| Crystal | System | Method | Remark | Activation energy E_a measured from the adsorbed state [eV] | Barrier height measured from the separated reactants [eV] | Reverse barrier from the adsorbed products [eV] | Overall barrier for reaction and desorption, taken as the largest uphill energy difference from any earlier to any later state [eV] |
|---|---|---|---|---|---|---|---|
| α-cristobalite SiO2(101) with 4.9 single silanols per nm² | reaction Zn-O-H* + ZnEt2 → Zn-O-ZnEt* + C2H6 (next cycle's ligand exchange; following O-H* + ZnMe2 → O-ZnMe* + CH4 and then O-ZnMe* + H2O → O-Zn(OH)* + CH4; the grafted Zn is bonded to one O and one OH of the surface), 1.63 nm² cell | HSE06-D3(BJ)//r2SCAN+rVV10 with a ωB97M-V cluster correction | r2SCAN+rVV10 missed its lab check on barriers; a barrierless path may exist; the reference surface relaxed to a lower form | 1.31 | 0.62 | 1.72 | 1.31 |